When the reaction O-H* + AlMe3 → O-AlMe2* + CH4 (AlMe3 = trimethylaluminium) at a full inhibitor layer of acetic acid (bound by AcOH + OH* → C2H3O2* + H2O; 3.4 per nm²), less one molecule per cell, on amorphous SiO$_2$ with 4.1 OH per 100 Å² of surface (1.45 nm² surface unit cell, gas-phase pressure of 10 Pa) is calculated with transition-state theory on optB88-vdW//r2SCAN+rVV10 (remark: not checked against measurements; one patch of a glass that a learned potential made; the slab has a lower form; with estimated vibrations), the log10(net TOF / s⁻¹) at 150 °C, without competing reactions is 4.4, the log10(net TOF / s⁻¹) at 250 °C, without competing reactions is 3.7 and the log10(net TOF / s⁻¹) at 350 °C, without competing reactions is 3.0.